Calculated properties

compound; system; method; remark; binding energy against the free atom (positive if bound) [eV]
single Mn adatom on hydroxylated monoclinic HfO2(-111), with 2.3 terminal OH and 2.3 bridging OH per nm²; no reaction with the surface; r²SCAN+rVV10; this method missed its lab check; 1.36